Simulation summary

Calculations on Si–O bond cleavage in Si(OH)3-OH via acid hydrolysis with H3O⁺ in water (with 6 extra explicit water molecules and 1 M etchant, via an associative route) with ωB97M-V/C-PCM//B3LYP-D4 (remark: this method missed its lab check; probably too high, as the hydronium must stay beside the bond) yield an overall free-energy barrier ΔG‡ (25 °C, largest climb from the reactants or any earlier minimum) of 62.9 kJ/mol and a log₁₀(k_TST/s⁻¹) per bond (25 °C, [etchant] = 1 M) of 1.8.
With HSE06, we obtain for tungsten on the hafnium site next to lanthanum on the hafnium site (W(Hf)–La(Hf)) in ordered Hf0.5Zr0.5O2 in Pc (polar orthorhombic phase, Hf and Zr in alternate (001) planes, charge -2, spin 3/2, about C1 symmetry, nucleus: O with 1 W at 2.08 Å, 2 Zr at 2.10 to 2.14 Å and 1 La at 2.29 Å, 2.08 Å from the atom with the most spin) an isotropic hyperfine parameter a for ¹⁷O of 1.17 MHz, an anisotropic ¹⁷O hyperfine coupling constant b (A∥ = a + 2b) of 1.57 MHz, a nuclear quadrupole coupling constant of ¹⁷O of 2.44 MHz, a η_EFG of 0.42, an integrated spin magnetization in the atom's Voronoi volume of 0.088 electrons and a s contribution to the site's PAW-sphere spin magnetisation of -0.001 electrons.
With HSE06, we obtain for interstitial H in amorphous In-Sn-Zn oxide (In:Sn:Zn = 3:1:2) (mean over 3 sites with 1 In + 1 Zn around the site) (remark: a learned potential made the glass; not checked against measurements; in r2SCAN it would probably ionise first at some sites; a larger cell would probably lower r2SCAN's barrier at some sites) a lowest single-jump barrier, M–H → M′–H, charge -1 of 0.99 eV.
With HSE06, we obtain for W on Hf's site near the interface of amorphous HfO2 on amorphous SiO2 (0.3 Å into the amorphous HfO2 from interface 2, at a site bonded to 7 O) (remark: one site in one model; includes a wider rearrangement of the stack; not converged with the cell's size; this method missed its lab check) an effective correlation energy U_eff at charge state -1 of 0.15 eV, an effective correlation energy U_eff at charge state -2 of 0.14 eV and an effective correlation energy U_eff at charge state -3 of 1.15 eV.